CaFe2O4-type SrSc2O4, substitutional F impurity at the O site (F_O), Wyckoff 4c, x = 0.38, y = 0.25, z = 0.52 by r2SCAN with HSE06 band edges (remark: further charges may be stable) → number of unpaired electrons per defect of charge +1 0.00, number of unpaired electrons per defect of charge 0 1
TbRhO3 in Pnma, (001) surface, ending in 2 O over O, from the bulk band edges by DFT-r2SCAN (remark: 4f levels left out) → IP 4.93 eV
GaAsS4 in P21/c by r2SCAN+rVV10 → computed direct band gap 2.00 eV
orthorhombic Sb2Se3 in Pnma, orthorhombic, substitutional C impurity at the Sb site (C_Sb), Wyckoff 4c, x = 0.36, y = 0.25, z = 0.96, in the chemical potential limit that most favors the defect by r2SCAN+rVV10 with HSE06 band edges → defect formation energy at mid-gap 2.97 eV